Calculations on a slab model of the orthorhombic Pca21 ZrO2 (011) surface (free-standing, 8 cation layers) (polar axis c, at +1.5% biaxial strain, bare, faces named by its polarization as cut) with PBEsol on r2SCAN+rVV10 geometries (remark: not checked against measurements; the film left that phase as it relaxed, and what it became depends on the search) yield an excess energy per surface area (mean of both faces, relative to the equally strained crystal) of 1.199 J/m², an energy relative to the bulk monoclinic (P21/c) phase without strain of 438.1 meV per cation and a vacuum level at the polarization's positive face minus that at its negative face of 0.01 eV.

Calculations on a slab model of the orthorhombic Pca21 HfO2 (001) surface (free-standing, 6 cation layers) (polar axis c, with 1 × (O replaced by 2 Cl) on each face per 26 Å² cell, faces named by its polarization as cut) with r2SCAN+rVV10 (remark: not checked against measurements; the film left that phase as it relaxed, and what it became depends on the search) yield an excess energy per surface area (mean of both faces, relative to the crystal and free HCl and H2O at 0 K) of 1.330 J/m², an energy relative to the bulk monoclinic (P21/c) phase and free HCl and H2O at 0 K of 407.2 meV per cation and a vacuum level at the polarization's positive face minus that at its negative face of -0.11 eV.

With r2SCAN+rVV10, we obtain for an unsupported 8-cation-layer Hf0.5Zr0.5O2 (100) slab cleaved from the tetragonal P42/nmc phase (indexed on a 3.6 × 3.6 × 5.2 Å cell, Hf and Zr in alternate planes, bare) (remark: not checked against measurements; the film left that phase as it relaxed, and what it became depends on the search) an excess energy per surface area (mean of both faces, relative to the crystal) of 1.605 J/m², an energy relative to the bulk monoclinic (P21/c) phase of 559.0 meV per cation and a magnitude of the difference between its faces' vacuum levels of 0.00 eV.